Within r2SCAN, Sc3Pd3Ge2Si [P-62m] is found to have a mean Bader atomic volume of scandium of 11.0 Å^3, a mean Bader atomic volume of palladium of 20.0 Å^3, a mean Bader atomic volume of germanium of 21.4 Å^3 and a mean Bader atomic volume of silicon of 15.3 Å^3.